Calculated properties

Q: What does HSE06 on r²SCAN geometries give for an In atom (bonded to 5 O at 2.01 to 2.35 Å) in reduced-density amorphous InGaZnO$_{4}$ (ρ = 4.75 g cm⁻³) (pristine, quenched model 2) (remark: such values missed their lab check, which had only other elements; a learned potential made the glass)?
A: The ¹¹⁵In quadrupolar coupling constant C_Q is -203 MHz.